Simulation summary

1. InP (F-43m), pure shear stress on the (001) plane in the [100] direction: r2SCAN (remark: past the peak, where the crystal may have given way) true shear stress (at 30.6% shear strain) 5.64 GPa
2. Si (Fd-3m), ordered alloy with Ti on 1 of 16 Si sites, neutral Si15Ti cell of symmetry F-43m, in shear on (111) along [11-2], other stresses relaxed: RPBE true shear stress (at 1.4% shear strain) 0.52 GPa, true shear stress (at 3.5% shear strain) 1.29 GPa, true shear stress (at 7% shear strain) 2.50 GPa, true shear stress (at 10.5% shear strain) 3.56 GPa, true shear stress (at 14% shear strain) 4.45 GPa, true shear stress (at 17.5% shear strain) 5.05 GPa
3. GaN (P63mc), wurtzite, (10-11)[-12-10] shear, all other stress components relaxed: PBEsol true shear stress (at 21% shear strain) 18.5 GPa, true shear stress (at 24.5% shear strain) 20.4 GPa, true shear stress (at 28% shear strain) 21.9 GPa, true shear stress (at 31.5% shear strain) 22.3 GPa, true shear stress (at 33.2% shear strain) 21.9 GPa, true shear stress (at 35% shear strain) 20.4 GPa
4. AlN (P63mc), wurtzite, (0001)[1-100] shear, all other stress components relaxed: PBEsol true shear stress (at 1.4% shear strain) 1.55 GPa, true shear stress (at 3.5% shear strain) 3.86 GPa, true shear stress (at 7% shear strain) 7.51 GPa, true shear stress (at 10.5% shear strain) 10.8 GPa, true shear stress (at 14% shear strain) 13.5 GPa, true shear stress (at 17.5% shear strain) 15.7 GPa
5. GaAs (F-43m), ordered alloy with Mg substituting for 1 of 8 Ga atoms, F-43m Ga7MgAs8 cell, zero net charge, (111)[11-2] shear deformation with all other strains free to relax: RPBE true shear stress (at 21% shear strain) 3.60 GPa, true shear stress (at 24.5% shear strain) 3.91 GPa, true shear stress (at 28% shear strain) 4.09 GPa, true shear stress (at 30.2% shear strain) 4.14 GPa, true shear stress (at 31.5% shear strain) 4.12 GPa, true shear stress (at 33.2% shear strain) 4.03 GPa